We ran r²SCAN on orthorhombic Mn₃Ga (space group Pmm2, #25) (pressure: 4 GPa) and found that its density is 6.923 g/cm3, its ⟨d_NN⟩ is 2.686 Å and its shortest Ga–X distance (X any atom) is 2.682 Å. As measured, Mn3Ga (tetragonal, I4/mmm) at ambient pressure has a density of 7184 kg/m³ (300 K, from X-ray cell).
When hexagonal MnGa₂Al₆ (space group P6̄2m, #189) (P6̄2m ordering, 67% unlike pairs) is calculated with r²SCAN (remark: not the ground state; doubtful), the density is 4.390 g/cm3, the ⟨d_NN⟩ is 2.614 Å, the lattice parameter a is 7.487 Å and the c is 5.552 Å.
We ran r²SCAN on MoIrCo (space group P21/m) and found that its density is 14.51 g/cm3, its ⟨d_NN⟩ is 2.560 Å, its lattice parameter a is 4.614 Å, its b lattice parameter is 4.230 Å, its c is 4.667 Å and its β (conventional cell) is 119.3 °.
We ran r²SCAN on orthorhombic LuAuSnS₃ (space group Cmcm, #63) and found that its density is 6.874 g/cm3, its ⟨d_NN⟩ is 2.507 Å, its lattice parameter a is 3.958 Å, its b lattice parameter is 14.11 Å, its c is 10.16 Å and its mean bond length between the Lu site and its 6 nearest neighbours is 2.690 Å.
We ran r²SCAN on tetragonal LaZrN₂ (space group P4/mmm, #123) and found that its density is 7.049 g/cm3, its ⟨d_NN⟩ is 2.472 Å, its lattice parameter a is 3.507 Å, its c is 4.944 Å and its mean bond length between the La site and its 6 nearest neighbours is 2.477 Å.
When orthorhombic RbInTe (space group Cmcm, #63) is calculated with r²SCAN, the density is 4.568 g/cm3, the ⟨d_NN⟩ is 3.197 Å, the lattice parameter a is 4.501 Å, the b lattice parameter is 19.27 Å, the c is 5.497 Å and the mean bond length between the Rb site and its 8 nearest neighbours is 3.763 Å.
When monoclinic GeSeS (space group P2/m, #10) is calculated with r²SCAN, the density is 4.301 g/cm3, the ⟨d_NN⟩ is 2.405 Å, the lattice parameter a is 5.247 Å, the b lattice parameter is 4.016 Å, the c is 6.747 Å and the β (conventional cell) is 94.15 °. Experiment gives GeSeS (α) a density of 4 g/cm³.
We ran r²SCAN on tetragonal CuAlO₂ (space group I4̄2d, #122) and found that its density is 4.649 g/cm3, its ⟨d_NN⟩ is 1.852 Å, its lattice parameter a is 4.554 Å, its c is 8.439 Å and its mean bond length between the Cu site and its 4 nearest neighbours is 2.116 Å. Measurements on CuAlO2 (rhombohedral, R-3m) find a density of 5.104 g/cm³ (X-ray).
We ran r²SCAN on orthorhombic Cd₃ZnS₃Te (space group Amm2, #38) and found that its density is 6.029 g/cm3, its ⟨d_NN⟩ is 2.634 Å, its lattice parameter a is 3.857 Å, its b lattice parameter is 11.33 Å, its c is 7.900 Å and its mean bond length between the Zn site and its 6 nearest neighbours is 2.756 Å.
When orthorhombic Cs₂Ca₂H₂Cl₃F (space group Cmcm, #63) is calculated with HSE, the density is 3.029 g/cm3, the ⟨d_NN⟩ is 2.663 Å, the lattice parameter a is 11.10 Å, the b lattice parameter is 10.43 Å and the c is 8.970 Å.
We ran r²SCAN on GeIrF6 (space group P-3) and found that its density is 6.045 g/cm3, its ⟨d_NN⟩ is 1.950 Å, its lattice parameter a is 5.051 Å and its c is 14.13 Å.
When monoclinic AgHgInTe₃ (space group Cc, #9) is calculated with r²SCAN, the density is 6.449 g/cm3, the ⟨d_NN⟩ is 2.788 Å, the lattice parameter a is 7.953 Å, the b lattice parameter is 13.86 Å, the c is 7.972 Å and the β (conventional cell) is 109.1 °.
We ran r²SCAN on orthorhombic RbLiAuBr₄ (space group Pmmm, #47) and found that its density is 4.555 g/cm3, its ⟨d_NN⟩ is 2.783 Å, its lattice parameter a is 3.962 Å, its b lattice parameter is 7.203 Å, its c is 7.779 Å and its mean bond length between the Li site and its 8 nearest neighbours is 3.136 Å.
We ran r²SCAN on ZrSnSi6C4Ge4 (space group Amm2) and found that its density is 4.593 g/cm3, its ⟨d_NN⟩ is 2.069 Å, its lattice parameter a is 6.354 Å, its b lattice parameter is 7.624 Å, its c is 10.70 Å and its mean bond length between the Zr site and its 4 nearest neighbours is 2.491 Å.
We ran r²SCAN on LaCo2Zn2 (space group I4/mmm) and found that its density is 7.712 g/cm3, its ⟨d_NN⟩ is 2.482 Å, its lattice parameter a is 4.055 Å, its c is 10.15 Å and its mean bond length between the Co site and its 5 nearest neighbours is 2.429 Å.
We ran r²SCAN on tetragonal MgNiPtIn (space group P4/mmm, #123) and found that its density is 10.54 g/cm3, its ⟨d_NN⟩ is 2.713 Å, its lattice parameter a is 4.182 Å, its c is 14.15 Å and its mean bond length between the Ni site and its 8 nearest neighbours is 2.670 Å.
When orthorhombic HfZrMg₄ (space group Immm, #71) is calculated with r²SCAN, the density is 4.656 g/cm3, the ⟨d_NN⟩ is 2.932 Å, the lattice parameter a is 4.976 Å, the b lattice parameter is 6.098 Å, the c is 8.626 Å and the mean bond length between the Mg site and its 3 nearest neighbours is 2.874 Å.
We ran GGA-PBEsol on orthorhombic PtCu (space group Pmmn, #59) and found that its density is 15.90 g/cm3, its ⟨d_NN⟩ is 2.597 Å, its lattice parameter a is 2.732 Å, its b lattice parameter is 4.475 Å, its c is 4.420 Å and its mean bond length between the Cu site and its 12 nearest neighbours is 2.678 Å. In the lab, PtCu (hongshiite, R-3m) shows a density of 15.75 g/cm³.
When orthorhombic Fe₂S₂ClI (space group Pmm2, #25) is calculated with rev-vdW-DF2, the density is 4.682 g/cm3, the ⟨d_NN⟩ is 2.320 Å, the lattice parameter a is 3.418 Å, the b lattice parameter is 4.392 Å, the c is 7.989 Å and the mean bond length between the Fe site and its 6 nearest neighbours is 2.324 Å.
When rhombohedral Sc₃Ag₃VS₈ (space group R3̄m, #166) is calculated with GGA-PBEsol, the density is 4.428 g/cm3, the ⟨d_NN⟩ is 2.513 Å, the lattice parameter a is 7.240 Å, the c is 18.98 Å and the average distance from the S site to its first coordination shell is 2.596 Å.
When cubic YN₂ (space group Fm3̄m, #225) is calculated with GGA-PBEsol, the density is 4.794 g/cm3, the ⟨d_NN⟩ is 2.360 Å, the lattice parameter a is 5.451 Å and the mean bond length between the Y site and its 8 nearest neighbours is 2.360 Å.
We ran r²SCAN+D3(BJ) on AtBr2F (space group Cmc21) and found that its density is 5.549 g/cm3, its ⟨d_NN⟩ is 2.393 Å, its lattice parameter a is 6.448 Å, its b lattice parameter is 9.611 Å, its c is 7.509 Å and its average distance from the F site to its first coordination shell is 2.066 Å.
When orthorhombic Hf₂TaCoSi₄ (space group Pmm2, #25) is calculated with r²SCAN, the density is 9.572 g/cm3, the ⟨d_NN⟩ is 2.454 Å, the lattice parameter a is 3.720 Å, the b lattice parameter is 6.848 Å, the c is 4.829 Å and the mean bond length between the Co site and its 6 nearest neighbours is 2.327 Å.
When Sc2TiPd (space group P4/mmm) is calculated with r²SCAN, the density is 5.269 g/cm3, the ⟨d_NN⟩ is 2.885 Å, the lattice parameter a is 3.289 Å, the c is 7.114 Å and the mean bond length between the Ti site and its 14 nearest neighbours is 3.174 Å.